Simulation summary

compound & space group & case & method & work function [eV] \\
\hline
rocksalt scandium monoxide & - & (100)-oriented surface & r2SCAN & 2.15 \\
WTc4Si3 & I4/mcm & (110) surface & r2SCAN & 4.85 \\
D8m pentamolybdenum trisilicide & - & (411)-oriented surface & r2SCAN & 4.35 \\
NaTa₃N₅ (sodium tantalum nitride) & Cmcm & (100)-oriented surface & r2SCAN & 2.59 \\
NOTi₃ & R3̄ & (011̄5)-oriented surface & r2SCAN & 3.20 \\
PdScTe & F-43m & (310) surface & r2SCAN & 3.93 \\
Hf₃C₂ (hafnium carbide) & P3̄m1 & (101̄3)-oriented surface & r2SCAN+D4 & 3.45 \\
Mo3Ir & Pm-3n & (221) surface & r2SCAN & 4.33 \\
RuPt intermetallic & P4/nmm & (102)-oriented surface & r2SCAN & 5.33 \\
Mo₃B₂ (molybdenum boride) & P4/mbm & (111)-oriented surface & r2SCAN & 4.78 \\
Ni2BeSi2 & P-3m1 & (11-20) surface, no spin & r2SCAN & 5.03 \\
B₃NSc₃ & P3̄m1 & (0001)-oriented surface & PBEsol & 4.10 \\